Computed values

crystal	case	functional	remark	result
m-HfO$_{2}$	nearest-neighbor V$_\text{Hf}$–H$_\text{i}$ pair, net spin 1 μB at charge -2 and 0 μB at charge -3	DD-r2SCAN	one charge is never the lowest (negative U); the carrier changes its orbital on the way; the host also self-traps holes; from an extrapolated curve; such barriers missed their lab check, and real ones can be far lower	classical hole trapping barrier from configuration-coordinate potential energy curves, defect charge -3 before capture 0.10 eV
bixbyite In$_{2}$O$_{3}$	nearest-neighbor Ga$_\text{In}$–V$_\text{In}$ pair, on the In site with 6 O neighbours at a mean 2.19 Å and the In site with 6 O neighbours at a mean 2.19 Å, net spin 0 μB at charge -1 and 1 μB at charge -2, in a metastable form at charge -1	DFT-HSE06	a lower electronic state was found; one charge is never the lowest (negative U); one vibration describes it poorly; the host also self-traps holes; such barriers missed their lab check, and real ones can be far lower	classical hole trapping barrier from configuration-coordinate potential energy curves, defect charge -2 before capture 0.13 eV